| crystal | method | remark | thermodynamic energy threshold E$_{thr}$ at 0 K [eV] |
|---|---|---|---|
| electron-impact fragmentation of AsOBr$_{3}$ gas into a rearranged AsOBr$_{2}$⁺ cation and the atomic anion Br⁻ | CCSD(T)//ωB97X-D3(BJ) | not checked against measurements | 7.99 |
| the gas-phase dissociative electron attachment e⁻ + HfBr(NMe2)2 → Hf(NMe2)2 + Br⁻ | PBE0-D3(BJ)//ωB97X-D3(BJ) | not checked against measurements | 1.39 |